Calculated properties

HSE06 predicts that a nearest-neighbor Fe_i–In_Si pair in diamond cubic silicon (space group Fd-3m) (charge 0, spin 3/2, about C2v symmetry, nucleus: Si with 4 Si at 2.35 to 2.39 Å and 1 Fe at 2.81 Å, 2.81 Å from the atom with the most spin) has a net spin on the atom (in its Voronoi cell) of -0.022 electrons, a net s spin on the atom (in its PAW sphere) of 0.001 electrons, a net p spin on the atom (in its PAW sphere) of -0.012 electrons and a net d spin on the atom (in its PAW sphere) of 0.002 electrons.
PBEsol on HSE06 geometries gives the point defect F_i in InGaZnO4 (IGZO) (space group P2/m) (Ga and Zn ordered in rows, charge +2, spin 3/2, about Cs symmetry, nucleus: F with 1 Ga at 1.92 Å and 2 Zn at 1.99 to 2.00 Å, part of the defect, 4.45 Å from the atom with the most spin) a net spin on the atom (in its Voronoi cell) of 0.041 electrons.
DD-PBE0 on HSE06 geometries gives a nearest-neighbor O_i–H_i pair in zinc blende SiGe (space group F-43m) (an ordered alloy, charge 0, spin 1/2, about Cs symmetry, nucleus: Ge with 4 Si at 2.40 Å, 3.85 Å from the atom with the most spin) (remark: this charge is never the stable one) a net spin on the atom (in its Voronoi cell) of 0.047 electrons.
r2SCAN on HSE06 geometries predicts that the point defect v_Si in beta-silicon nitride (space group P63/m) (charge 0, spin 1, about Cs symmetry, nucleus: Si with 4 N at 1.73 to 1.74 Å, 4.38 Å from the atom with the most spin, mean of 2 alike) has a net spin on the atom (in its Voronoi cell) of 0.002 electrons.
r2SCAN on HSE06 geometries predicts that the point defect In_Al in alpha-alumina (charge -1, spin 1/2, about C3 symmetry, nucleus: O with 3 Al at 1.80 to 1.90 Å and 1 In at 2.10 Å, 2.1 Å from the atom with the most spin, mean of 3 alike) (remark: this charge is never the stable one) has a net spin on the atom (in its Voronoi cell) of 0.107 electrons.
PBEsol on HSE06 geometries predicts that a nearest-neighbor O_i–As_Si pair in 4H-silicon carbide (4H polytype, charge 0, spin 1/2, on the quasi-cubic site of Si, about C1 symmetry, nucleus: Si with 1 O at 1.63 Å and 3 C at 1.85 to 1.87 Å, with the most spin) (remark: this charge is never the stable one; probably depends on the cell's size) has a net spin on the atom (in its Voronoi cell) of 0.145 electrons.
HSE06 gives the point defect P_Si in hafnon (hafnium silicate) (charge -2, spin 1/2, about C1 symmetry, nucleus: P with 3 O at 1.66 to 1.80 Å and 1 Si at 2.44 Å, part of the defect and with the most spin) (remark: this charge is never the stable one) a net spin on the atom (in its Voronoi cell) of 0.512 electrons, a net s spin on the atom (in its PAW sphere) of 0.088 electrons, a net p spin on the atom (in its PAW sphere) of 0.253 electrons and a net d spin on the atom (in its PAW sphere) of 0.027 electrons.
DD-PBE0 on HSE06 geometries predicts that the point defect v_Si in Si2N2O (disilicon dinitride oxide) (space group Cmc21) (charge +1, spin 1/2, about C1 symmetry, nucleus: Si with 1 O at 1.62 Å and 3 N at 1.72 to 1.73 Å, 3.42 Å from the atom with the most spin) (remark: the state is in doubt) has a net spin on the atom (in its Voronoi cell) of 0.001 electrons.